Computed values

When 1T-PtTe2 is calculated with r²SCAN+D3(BJ), the a-axis length is 4.041 Å, the c is 5.246 Å, the density ρ is 10.08 g/cm³, the mean nearest-neighbour (NN) spacing is 2.700 Å, the shortest Pt–neighbor distance in the first coordination shell is 2.700 Å and the longest Pt–neighbour distance in the first coordination sphere is 2.700 Å. In the lab, it shows a = 4.018, c = 5.212 Å (CdI2 type) and a density of 10.16 g/cm³ (moncheite).
When Ga5P3As2 (R3m) is calculated with DFT (PBE), the a-axis length is 3.960 Å, the c is 48.51 Å, the density ρ is 4.471 g/cm³ and the mean nearest-neighbour (NN) spacing is 2.407 Å.